Simulation summary

Formula; Symmetry; Theory; Wavelength (dip in reflectance) [nm]; Reflectance (dip in reflectance) [%]
tetragonal PtMo3V4; P4/mmm; r2SCAN; 400; 58
orthorhombic AgY2Si3; Fmmm; r2SCAN; 450; 44
tetragonal InCaSr2N; P4/mmm; r2SCAN+rVV10; 650; 26
trigonal Pd2MgThGe2; P-3m1; r2SCAN; 660; 40
hexagonal Rh12Mg2P7; P-6; r2SCAN; 540; 48
tetragonal ScCaSb; I4/mmm; r2SCAN+rVV10; 670; 24
tetragonal RuCoSc6; I4/mmm; r2SCAN; 410; 43
cubic PtRhTiSc; F-43m; r2SCAN; 510; 30
cubic Ni2Ti4O; Fd-3m; r2SCAN; 580; 48
tetragonal MoTa2; I4/mmm; r2SCAN; 480; 50
orthorhombic RhSc3Y; Pmmn; r2SCAN; 440; 42
rhombohedral AlZn3Nb2; R-3m; r2SCAN; 650; 48